Simulation summary

PW6B95-D3(BJ)//ωB97X-D3(BJ) predicts that the GeCl2(CH2CH3)2···Zn(C2H5)Cl product complex formed by gas-phase ligand exchange between GeCl3CH2CH3 and Zn(C2H5)2 (singlet state) (remark: not checked against measurements) has an enthalpy minus the summed enthalpies of the isolated reactants, all at 298 K of -135.7 kJ mol⁻¹.